{"compound": "amorphous indium zinc oxide with an atomic In:Zn ratio of 5:1", "system": "In atom (bonded to 6 O at 2.03 to 2.35 Å), non-defective cell, melt-quench realization 6", "method": "r2SCAN with semicore states", "remark": "such values missed their lab check, which had only other elements; a learned potential made the glass", "¹¹⁵In C_Q [MHz]": -260}